Calculated properties

Formula & Symmetry & Case & Functional & Remark & Result \\
\hline
RhSiTe & P2₁/c & - & HSE06 with spin–orbit coupling & - & undoped Seebeck coefficient (best conducting, 600 K) 315 μV/K; undoped Seebeck coefficient (best conducting, 900 K) 246 μV/K; undoped Seebeck coefficient (second, 600 K) 256 μV/K; undoped Seebeck coefficient (second, 900 K) 169 μV/K; undoped Seebeck coefficient (third, 600 K) -279 μV/K; undoped Seebeck coefficient (third, 900 K) -142 μV/K \\
Si2Te3 & P-31m & at 600 K & r2SCAN+rVV10 & - & cubic forces at classical thermal displacements percent of harmonic 27; four phonon percent of heat carrying phonons scattering 9; tunnelling percent of conductivity 12 \\
YNiAl2 & Cmcm & - & r²SCAN & - & mean phonon frequency (Y) 139 cm-1; mean phonon frequency (Ni) 186 cm-1; mean phonon frequency (Al) 268 cm-1 \\
HfNb(PO4)3 & R3c & - & r²SCAN & - & highest polar longitudinal frequency 1269 cm-1 \\
Mg2InVO6 & R3 & - & r²SCAN & signs depend on the cell's orientation & piezoelectric stress coefficient (e11) -0.69 C/m²; piezoelectric stress coefficient (e14) 0.28 C/m²; piezoelectric stress coefficient (e15) 1.57 C/m²; piezoelectric stress coefficient (e22) 0.59 C/m²; piezoelectric stress coefficient (e31) 0.99 C/m²; piezoelectric stress coefficient (e33) 1.24 C/m² \\
SrBaAs₂ & P6̄2m & - & r2SCAN+rVV10 and r2SCAN & - & elastic constant (C11) 67.1 GPa; elastic constant (C12) 29.3 GPa; elastic constant (C13) 27.4 GPa; elastic constant (C33) 69.6 GPa; elastic constant (C44) 28.4 GPa \\
Cs3AlGe2O7 & C2/c & holes & HSE06 with spin–orbit coupling & The holes are so heavy that they may hop rather than move in bands, which the calculation assumes & Seebeck coefficient at 900 K (doping 1e+18 per cm³) 848 μV/K; Seebeck coefficient at 900 K (doping 1e+19 per cm³) 650 μV/K; Seebeck coefficient at 900 K (doping 1e+20 per cm³) 452 μV/K; Seebeck coefficient at 900 K (doping 1e+21 per cm³) 253 μV/K \\
Ag₄SO₄Te & P2₁3 & - & r²SCAN & signs depend on the cell's orientation & electrons' part of the Pockels coefficient (r41) 1.55 pm/V \\
VTaCu₆S₈ & P4̄m2 & p-type conduction & r2SCAN with spin–orbit coupling & The undoped crystal's own electrons and holes change the coefficient by 10 μV/K or more up to 10¹⁸ per cm³ at 900 K, and the second set's often at heavier doping and lower temperature too. Those values hang on the gap, and on giving electrons and holes the same relaxation time. r2SCAN usually makes a gap too narrow. HSE06 gives these bands a gap of 2.14 eV & Seebeck coefficient at 300 K (doping 1e+18 per cm³) 571 μV/K; Seebeck coefficient at 300 K (doping 1e+19 per cm³) 377 μV/K; Seebeck coefficient at 300 K (doping 1e+20 per cm³) 206 μV/K; Seebeck coefficient at 300 K (doping 1e+21 per cm³) 76 μV/K \\
ErTlS₂ & R3̄m & p-type conduction & HSE06 & - & highest power factor over relaxation time (300 K) 2.9 ×10¹⁰ W/(m K² s); highest power factor over relaxation time (600 K) 8.0 ×10¹⁰ W/(m K² s); highest power factor over relaxation time (900 K) 14 ×10¹⁰ W/(m K² s) \\
alpha-MgCl2 & R-3m & - & r2SCAN and r2SCAN+rVV10 & - & static dielectric constant 5.2 \\
digallium tritelluride (Ga₂Te₃) & I4₁md & at T = 600 K & r2SCAN+rVV10 & - & lattice thermal conductivity (a) 0.66 W/(m K); lattice thermal conductivity (b) 0.66 W/(m K); lattice thermal conductivity (c) 0.55 W/(m K) \\
CaZnAsF & P4/nmm & electrons & HSE06 with spin–orbit coupling & - & highest power factor over relaxation time (with a coefficient of at least 100 microvolt per K, 300 K) 10 ×10¹⁰ W/(m K² s) \\
HfTaMoO6 & P-31c & - & r2SCAN+U & - & vibrational free energy (50 K) 68 meV/atom; vibrational free energy (100 K) 67 meV/atom; vibrational free energy (200 K) 58 meV/atom; vibrational free energy (298 K) 42 meV/atom; vibrational free energy (600 K) -42 meV/atom; vibrational free energy (1000 K) -209 meV/atom \\
Pb₂O₂HI & C2/m & electron transport & HSE06 with spin–orbit coupling & - & Seebeck coefficient at 300 K (doping 1e+18 per cm³) -464 μV/K; Seebeck coefficient at 300 K (doping 1e+19 per cm³) -270 μV/K; Seebeck coefficient at 300 K (doping 1e+20 per cm³) -110 μV/K; Seebeck coefficient at 300 K (doping 1e+21 per cm³) -41 μV/K \\
NiSiO3 & C2/c & - & r2SCAN+U & - & rms displacement at 298 K (O, a) 0.082 Å; rms displacement at 298 K (O, b) 0.092 Å; rms displacement at 298 K (O, c) 0.080 Å \\
caesium hexafluoroarsenate (CsAsF₆) & R3̄ & - & r²SCAN & - & mean on site force constant (Cs) 30 N/m; mean on site force constant (As) 841 N/m; mean on site force constant (F) 183 N/m \\
shandite SnInCo₃S₂ & - & at T = 600 K & r²SCAN & - & frequency below which heat is carried (50%) 87 cm-1; frequency below which heat is carried (90%) 232 cm-1 \\
ZnMg₂S₃ & Cc & - & r²SCAN & - & strongest Raman line 106 cm-1; strongest Raman line percent of area 24; strongest Raman line efficiency 9.8 ×10⁻⁹ per cm per sr; total Raman efficiency 42 ×10⁻⁹ per cm per sr; mean electronic permittivity 4.24 \\
Sr4MgFe2O6S2 & P-4m2 & - & r²SCAN & - & rms displacement at 298 K (O, c) 0.092 Å; rms displacement at 298 K (O, perpendicular to c) 0.087 Å; rms displacement at 298 K (S, c) 0.091 Å; rms displacement at 298 K (S, perpendicular to c) 0.092 Å \\
AlNiZnO₄ & C2/c & - & r2SCAN+U & - & mean on site force constant (Zn) 184 N/m; mean on site force constant (Ni) 421 N/m; mean on site force constant (Al) 305 N/m; mean on site force constant (O) 254 N/m \\
Hg₃RbFr₄F₁₂ & Im3̄m & - & r²SCAN & - & vibrational free energy (50 K) 23 meV/atom; vibrational free energy (100 K) 16 meV/atom; vibrational free energy (200 K) -13 meV/atom; vibrational free energy (298 K) -53 meV/atom; vibrational free energy (600 K) -218 meV/atom; vibrational free energy (1000 K) -496 meV/atom \\
magnesium metasilicate post-perovskite & Cmcm & - & r²SCAN & - & Frohlich mass (hole) 2.8 m_e; Frohlich mass (electron) 0.40 m_e \\
IrCaSr₃O₆ & R3̄c & - & r²SCAN & - & thermal pressure at 300 K (a) 3.8 MPa/K; thermal pressure at 300 K (b) 3.8 MPa/K; thermal pressure at 300 K (c) 4.2 MPa/K \\
Pd₃NiS₄ & P4₂/m & electron transport & HSE06 with spin–orbit coupling & - & Seebeck coefficient at 900 K (doping 1e+18 per cm³) -570 μV/K; Seebeck coefficient at 900 K (doping 1e+19 per cm³) -397 μV/K; Seebeck coefficient at 900 K (doping 1e+20 per cm³) -206 μV/K; Seebeck coefficient at 900 K (doping 1e+21 per cm³) -85 μV/K \\
MgInGaF6 & P312 & holes & r2SCAN with spin–orbit coupling & - & highest power factor over relaxation time (300 K) 9.8 ×10¹⁰ W/(m K² s); highest power factor over relaxation time (600 K) 23 ×10¹⁰ W/(m K² s); highest power factor over relaxation time (900 K) 29 ×10¹⁰ W/(m K² s) \\
Mo₂CaO₄ & Fd3̄m & - & r2SCAN+U & - & vibrational free energy (50 K) 63 meV/atom; vibrational free energy (100 K) 62 meV/atom; vibrational free energy (200 K) 53 meV/atom; vibrational free energy (298 K) 37 meV/atom; vibrational free energy (600 K) -49 meV/atom; vibrational free energy (1000 K) -220 meV/atom \\
TaMg₂N₃ & C2/m & p-type conduction & HSE06 with spin–orbit coupling & - & highest power factor over relaxation time (with a coefficient of at least 100 microvolt per K, 300 K) 10 ×10¹⁰ W/(m K² s) \\
Ga₂BaSe₄ & Cccm & at T = 300 K & r2SCAN+rVV10 & - & median speed (heat carriers along the worst direction) 1.3 km/s; median lifetime (heat carriers along the worst direction) 24 ps \\
Al₃GaP₄ & P4̄3m & - & r²SCAN & signs depend on the cell's orientation & electrons' part of the Pockels coefficient (r41) -1.45 pm/V \\
Y₂MoO₁₂Se₃ & P1̄ & - & r²SCAN & - & highest polar longitudinal frequency 963 cm-1 \\
Mn₅B₃ & I4/mcm & - & r²SCAN & - & magnetisation 1.38 T; spin polarisation at Fermi level 35 % \\